{"compound": "L1_2 Al₃Sc(111) homojunction at an interfacial C coverage of 3.5 atoms nm⁻²", "system": "listed from the bottom up, close-packed rows parallel, the two leads aligned", "method": "r2SCAN meta-GGA", "remark": "an idealized interface; a lower structure may exist", "net Bader charge per area of the C [e/nm²]": -11.2}
{"compound": "the fcc Cu(111) / 6.8 C atoms per nm² / hcp Ru(0001) junction", "system": "listed from the bottom up, matched at 13:12 surface cells, strained by up to 1.4%, each crystal's close-packed rows turned from the last one's by 16°", "method": "r2SCAN meta-GGA", "remark": "an idealized interface", "net Bader charge per area of the C [e/nm²]": -5.7}
{"compound": "W/W via interface, bcc (001) on both sides, with 8.3 C atoms/nm² at the interface", "system": "listed from the bottom up, close-packed rows parallel", "method": "r2SCAN meta-GGA", "remark": "an idealized interface", "net Bader charge per area of the C [e/nm²]": -14.0}
{"compound": "CsCl-type RuAl(110) / C (12.7 atoms/nm²) / CsCl-type RuAl(110) stack", "system": "listed from the bottom up, close-packed rows parallel", "method": "r2SCAN meta-GGA", "remark": "an idealized interface; a lower structure may exist", "net Bader charge per area of the C [e/nm²]": -11.3}